formula  symmetry  case  functional  remark  result
ScSb3Se2Te4  R3m  -  r2SCAN+D3(BJ)  -  lowest optical phonon frequency at Γ (imaginary shown as negative) 17.87 1/cm
tetragonal Ba5 In1  No. 123  biaxially strained by -1.2% in the (100) plane  MACE-MPA-0 (machine-learned potential)  -  lowest optical phonon frequency at Γ (imaginary shown as negative) 26.10 1/cm
rhombohedral Ca1 S2 Sr1  No. 166  -  PET-OMat-S (machine-learned potential)  -  lowest optical phonon frequency at Γ (imaginary shown as negative) 123.2 1/cm; directionally averaged lattice thermal conductivity κL at 300 K 7.016 W m⁻¹ K⁻¹; lattice contribution to the thermal conductivity normal to the c axis at 300 K 7.364 W m⁻¹ K⁻¹; lattice thermal conductivity parallel to c (300 K) 6.322 W m⁻¹ K⁻¹; average lattice thermal conductivity of the isotopically pure crystal at 300 K 7.160 W m⁻¹ K⁻¹
tetragonal Al3 Cu4 W1  No. 139  -  HSE06 hybrid DFT  -  lowest optical phonon frequency at Γ (imaginary shown as negative) 117.2 1/cm
tetragonal Co1 Eu1 Mn1 P2  No. 119  -  PET-OMat-S (machine-learned potential)  -  lowest optical phonon frequency at Γ (imaginary shown as negative) 112.0 1/cm
tetragonal Ge2 Nb2 Y1  No. 139  -  PET-OMat-S (machine-learned potential)  -  lowest optical phonon frequency at Γ (imaginary shown as negative) 133.3 1/cm
tetragonal O2 P2 Se1  No. 139  -  DFT (PBEsol)  -  lowest optical phonon frequency at Γ (imaginary shown as negative) -396.3 1/cm
rhombohedral strontium monouranate  No. 166  -  DFT (PBEsol)  -  lowest optical phonon frequency at Γ (imaginary shown as negative) 123.5 1/cm; orientationally averaged electronic relative permittivity εr,∞ 6.212; static refractive index n(0) averaged over directions 2.492; double refraction (ne − no) -0.399
tetragonal Cd3 Te5 Zn2  No. 119  -  r2SCAN meta-GGA  -  lowest optical phonon frequency at Γ (imaginary shown as negative) 31.07 1/cm; directionally averaged lattice thermal conductivity κL at 300 K 4.752 W m⁻¹ K⁻¹; lattice contribution to the thermal conductivity normal to the c axis at 300 K 5.358 W m⁻¹ K⁻¹; average lattice thermal conductivity of the isotopically pure crystal at 300 K 4.840 W m⁻¹ K⁻¹
trigonal Ga2 Na2 S3 Se1  No. 156  at a pressure of 3 GPa  rVV10  -  lowest optical phonon frequency at Γ (imaginary shown as negative) -26.92 1/cm
trigonal Cu1 Sc1 Se2  No. 156  -  HSE06 hybrid DFT  -  lowest optical phonon frequency at Γ (imaginary shown as negative) 78.10 1/cm
BNbO4  F-43m  -  DFT (PBEsol)  -  lowest optical phonon frequency at Γ (imaginary shown as negative) 36.25 1/cm; orientationally averaged electronic relative permittivity εr,∞ 2.833; static refractive index n(0) averaged over directions 1.683; double refraction (ne − no) 0.000
cubic Ag3 K1 Se4 Sn1  No. 215  -  PBEsol+SOC  -  lowest optical phonon frequency at Γ (imaginary shown as negative) 20.48 1/cm
cubic TiS2  Fd-3m  -1.5% biaxial strain in the (110) plane  PET-MAD-S 1.6+D3(BJ) (machine-learned potential)  -  lowest optical phonon frequency at Γ (imaginary shown as negative) 109.5 1/cm
ilmenite-type MnNiO3  No. 148  biaxially strained by -3% in the (0001) plane  r2SCAN meta-GGA  -  lowest optical phonon frequency at Γ (imaginary shown as negative) 202.4 1/cm
trigonal Cd2 Cs1 K1 P2  No. 164  -  PET-OMat-S (machine-learned potential)  -  lowest optical phonon frequency at Γ (imaginary shown as negative) 40.96 1/cm; directionally averaged lattice thermal conductivity κL at 300 K 0.859 W m⁻¹ K⁻¹; lattice contribution to the thermal conductivity normal to the c axis at 300 K 1.100 W m⁻¹ K⁻¹; lattice thermal conductivity parallel to c (300 K) 0.377 W m⁻¹ K⁻¹; average lattice thermal conductivity of the isotopically pure crystal at 300 K 0.863 W m⁻¹ K⁻¹
HfRuI6  P-31m  +1.5% biaxial strain in the (0001) plane, other dimensions held  rVV10  -  lowest optical phonon frequency at Γ (imaginary shown as negative) -50.31 1/cm
tetragonal Cu1 Ga1 Hg2 Se4  No. 121  -  BLYP+D3(BJ)  -  lowest optical phonon frequency at Γ (imaginary shown as negative) 27.88 1/cm
Sc2SbAsO6  R3m  -1.6% biaxial strain in the (10-10) plane  DFT (PBEsol)  -  lowest optical phonon frequency at Γ (imaginary shown as negative) 28.46 1/cm
rhombohedral zinc monoxide  No. 160  -  N12  -  lowest optical phonon frequency at Γ (imaginary shown as negative) 21.14 1/cm
tetragonal Al2 Mo1 Pt1  No. 123  -  DFT (PBEsol)  doubtful: differences from other cells or methods may come from unequal k-meshes, smearings or other settings  lowest optical phonon frequency at Γ (imaginary shown as negative) 110.7 1/cm
ScNaTe2  P-421m  -  DFT-LDA  -  lowest optical phonon frequency at Γ (imaginary shown as negative) -60.67 1/cm
GeBi2Se4  R-3m  at 1.5 GPa  GFN1-xTB (tight binding)  -  lowest optical phonon frequency at Γ (imaginary shown as negative) -183.1 1/cm
orthorhombic Cu1 Li1 Sc4  No. 65  -  r2SCAN meta-GGA  -  lowest optical phonon frequency at Γ (imaginary shown as negative) 105.3 1/cm